## Cl4 Cs2 Ti1 (No. 63)
r2SCAN results
largest atomic moment: 1.32 μB
magnetisation: 0.00 T

## Cr2 Na3 O10 Ti3 (No. 10)
r2SCAN+U results
largest atomic moment: 2.76 μB
magnetisation: 0.00 T
lead of parallel spins over the best other order: -137 meV per magnetic atom

## Cr2 Cu1 K1 Se4 (No. 5)
r2SCAN results
remark: the magnetic order is undecided
largest atomic moment: 3.00 μB
magnetisation: 0.42 T
lead of parallel spins over the best other order: 0.0 meV per magnetic atom

## Li4Co3Cr2O10 (R-3m)
r2SCAN results
largest atomic moment: 2.05 μB
magnetisation: 0.36 T
size of the spin polarisation at Fermi level: 100 %
lead of parallel spins over the best other order: 78 meV per magnetic atom

## F11 Fe4 (No. 1)
r2SCAN+U results
largest atomic moment: 4.04 μB
magnetisation: 0.05 T
lead of parallel spins over the best other order: -100 meV per magnetic atom

## GdIr (Pm-3m)
r2SCAN results
largest atomic moment: 7.10 μB
magnetisation: 1.95 T
size of the spin polarisation at Fermi level: 1 %

## Ca2CoO2Br2 (I4/mmm)
r2SCAN+U+rVV10 results
largest atomic moment: 2.44 μB
magnetisation: 0.00 T
lead of parallel spins over the best other order: -120 meV per magnetic atom

## Co1 Na1 P1 (No. 129)
r2SCAN results
largest atomic moment: 0.58 μB
magnetisation: 0.14 T
size of the spin polarisation at Fermi level: 50 %
lead of parallel spins over the best other order: 1 meV per magnetic atom

## Ag2MnSnS4 (Pmn21)
r2SCAN results
largest atomic moment: 4.18 μB
magnetisation: 0.00 T
lead of parallel spins over the best other order: -3 meV per magnetic atom

## A-site-ordered perovskite YCu3Fe4O12
r2SCAN results
largest atomic moment: 3.35 μB
magnetisation: 0.84 T
size of the spin polarisation at Fermi level: 83 %
lead of parallel spins over the best other order: 17 meV per magnetic atom

## VBr3 (vanadium(III) bromide) (No. 2)
r2SCAN+U results
remark: the magnetic order is undecided
largest atomic moment: 1.87 μB
magnetisation: 0.20 T
lead of parallel spins over the best other order: 0.0 meV per magnetic atom

## Ag1 Cs4 Hg1 O4 (No. 65)
r2SCAN results
largest atomic moment: 0.39 μB
magnetisation: 0.04 T
size of the spin polarisation at Fermi level: 97 %
lead of parallel spins over the best other order: 0.0 meV per magnetic atom

## Sr9FeO10 (C2/m)
r2SCAN+U results
largest atomic moment: 3.10 μB
magnetisation: 0.00 T
lead of parallel spins over the best other order: -15.7 meV per magnetic atom

## InVF3 (Pm-3m)
r2SCAN+U results
largest atomic moment: 2.28 μB
magnetisation: 0.00 T
lead of parallel spins over the best other order: -30 meV per magnetic atom

## MnOF (I-42d)
r2SCAN+U results
largest atomic moment: 3.40 μB
magnetisation: 1.44 T
lead of parallel spins over the best other order: 7 meV per magnetic atom

## Mg1 O6 Si2 V1 (No. 15)
r2SCAN+U results
largest atomic moment: 2.22 μB
magnetisation: 0.00 T
lead of parallel spins over the best other order: -70 meV per magnetic atom